## MnCr14V (#65)
r2SCAN results
Drude plasma energy ħΩ_p: 2.03 eV
Fermi velocity v_F (rms): 3.42 ×10⁵ m/s
bulk resistivity × electron mean free path: 46.1 ×10⁻¹⁶ Ω m²
smallest intraband plasma frequency: 2.02 eV
largest intraband plasma frequency: 2.04 eV
ρλ product along the best axis: 45.3 ×10⁻¹⁶ Ω m²

## Pt5HfAs (#123)
r2SCAN results
Drude plasma energy ħΩ_p: 2.69 eV
Fermi velocity v_F (rms): 3.50 ×10⁵ m/s
bulk resistivity × electron mean free path: 25.9 ×10⁻¹⁶ Ω m²
smallest intraband plasma frequency: 2.20 eV
largest intraband plasma frequency: 2.91 eV
ρλ product along the best axis: 23.0 ×10⁻¹⁶ Ω m²

## RaSrN4 (C2)
r2SCAN results
Drude plasma energy ħΩ_p: 1.58 eV
Fermi velocity v_F (rms): 2.40 ×10⁵ m/s
bulk resistivity × electron mean free path: 60.4 ×10⁻¹⁶ Ω m²
smallest intraband plasma frequency: 0.66 eV
largest intraband plasma frequency: 1.92 eV
ρλ product along the best axis: 34.1 ×10⁻¹⁶ Ω m²

## PdRh6Fe2 (#12)
r2SCAN results
Drude plasma energy ħΩ_p: 2.71 eV
Fermi velocity v_F (rms): 1.95 ×10⁵ m/s
bulk resistivity × electron mean free path: 14.3 ×10⁻¹⁶ Ω m²
smallest intraband plasma frequency: 2.44 eV
largest intraband plasma frequency: 3.03 eV
ρλ product along the best axis: 11.5 ×10⁻¹⁶ Ω m²

## Zn5ZrY4 (#123)
r2SCAN results
Drude plasma energy ħΩ_p: 3.23 eV
Fermi velocity v_F (rms): 3.40 ×10⁵ m/s
bulk resistivity × electron mean free path: 17.1 ×10⁻¹⁶ Ω m²
smallest intraband plasma frequency: 2.84 eV
largest intraband plasma frequency: 3.41 eV
ρλ product along the best axis: 16.1 ×10⁻¹⁶ Ω m²

## GaFeMnCr (#119)
r2SCAN results
Drude plasma energy ħΩ_p: 3.35 eV
Fermi velocity v_F (rms): 2.71 ×10⁵ m/s
bulk resistivity × electron mean free path: 13.2 ×10⁻¹⁶ Ω m²
smallest intraband plasma frequency: 3.07 eV
largest intraband plasma frequency: 3.49 eV
ρλ product along the best axis: 11.8 ×10⁻¹⁶ Ω m²

## Cu5Zn2Si (I4/mmm)
r2SCAN results
Drude plasma energy ħΩ_p: 7.97 eV
Fermi velocity v_F (rms): 11.0 ×10⁵ m/s
bulk resistivity × electron mean free path: 8.75 ×10⁻¹⁶ Ω m²
smallest intraband plasma frequency: 7.89 eV
largest intraband plasma frequency: 8.00 eV
ρλ product along the best axis: 8.62 ×10⁻¹⁶ Ω m²

## Al2Au3Cu (#12)
r2SCAN results
Drude plasma energy ħΩ_p: 5.76 eV
Fermi velocity v_F (rms): 8.60 ×10⁵ m/s
bulk resistivity × electron mean free path: 13.5 ×10⁻¹⁶ Ω m²
smallest intraband plasma frequency: 5.39 eV
largest intraband plasma frequency: 5.97 eV
ρλ product along the best axis: 12.5 ×10⁻¹⁶ Ω m²

## Ga2In2Zn (#166)
r2SCAN results
Drude plasma energy ħΩ_p: 9.72 eV
Fermi velocity v_F (rms): 13.8 ×10⁵ m/s
bulk resistivity × electron mean free path: 7.46 ×10⁻¹⁶ Ω m²
smallest intraband plasma frequency: 9.65 eV
largest intraband plasma frequency: 9.86 eV
ρλ product along the best axis: 7.17 ×10⁻¹⁶ Ω m²

## VAsTe (#71)
r2SCAN results
Drude plasma energy ħΩ_p: 1.69 eV
Fermi velocity v_F (rms): 2.67 ×10⁵ m/s
bulk resistivity × electron mean free path: 49.5 ×10⁻¹⁶ Ω m²
smallest intraband plasma frequency: 1.44 eV
largest intraband plasma frequency: 1.90 eV
ρλ product along the best axis: 39.9 ×10⁻¹⁶ Ω m²

## IrZrGe (#62)
r2SCAN results
Drude plasma energy ħΩ_p: 2.94 eV
Fermi velocity v_F (rms): 3.08 ×10⁵ m/s
bulk resistivity × electron mean free path: 18.5 ×10⁻¹⁶ Ω m²
smallest intraband plasma frequency: 2.58 eV
largest intraband plasma frequency: 3.43 eV
ρλ product along the best axis: 14.9 ×10⁻¹⁶ Ω m²

## RhAu5 (Amm2)
r2SCAN results
Drude plasma energy ħΩ_p: 5.05 eV
Fermi velocity v_F (rms): 6.08 ×10⁵ m/s
bulk resistivity × electron mean free path: 12.7 ×10⁻¹⁶ Ω m²
smallest intraband plasma frequency: 4.16 eV
largest intraband plasma frequency: 5.94 eV
ρλ product along the best axis: 9.21 ×10⁻¹⁶ Ω m²

## NiCo8Y3 (#166)
r2SCAN results
Drude plasma energy ħΩ_p: 3.22 eV
Fermi velocity v_F (rms): 2.73 ×10⁵ m/s
bulk resistivity × electron mean free path: 16.0 ×10⁻¹⁶ Ω m²
smallest intraband plasma frequency: 2.98 eV
largest intraband plasma frequency: 3.63 eV
ρλ product along the best axis: 13.4 ×10⁻¹⁶ Ω m²

## Ba2Sr3Ge4 (P21/c)
r2SCAN results
Drude plasma energy ħΩ_p: 0.92 eV
Fermi velocity v_F (rms): 1.39 ×10⁵ m/s
bulk resistivity × electron mean free path: 88.1 ×10⁻¹⁶ Ω m²
smallest intraband plasma frequency: 0.72 eV
largest intraband plasma frequency: 1.14 eV
ρλ product along the best axis: 60.4 ×10⁻¹⁶ Ω m²

## La3Pt2Ge3 (Cmcm)
r2SCAN results
Drude plasma energy ħΩ_p: 2.17 eV
Fermi velocity v_F (rms): 3.97 ×10⁵ m/s
bulk resistivity × electron mean free path: 43.0 ×10⁻¹⁶ Ω m²
smallest intraband plasma frequency: 1.02 eV
largest intraband plasma frequency: 2.88 eV
ρλ product along the best axis: 26.0 ×10⁻¹⁶ Ω m²

## Ga3PdCa2 (#8)
r2SCAN results
Drude plasma energy ħΩ_p: 4.03 eV
Fermi velocity v_F (rms): 6.45 ×10⁵ m/s
bulk resistivity × electron mean free path: 21.0 ×10⁻¹⁶ Ω m²
smallest intraband plasma frequency: 2.93 eV
largest intraband plasma frequency: 4.60 eV
ρλ product along the best axis: 15.5 ×10⁻¹⁶ Ω m²